[DFT (r2SCAN)] Al₃Mo₂Si in P3₁12: calculated VBM–CBM gap = 0.00 eV
[hybrid DFT (HSE06)] Ba₄O₈Pd₂Zr in Immm: volume per atom = 16.4 Å³ per atom
[DFT (r2SCAN)] Mg₂S₄Sn in Pnma: calculated VBM–CBM gap = 2.67 eV [experimental value: band gap 2.05 eV (orthorhombic, approximate)]
[DFT (PBEsol)] Pb4PtIr3O14 in R-3m: shear modulus = 92 GPa, tensile modulus = 233 GPa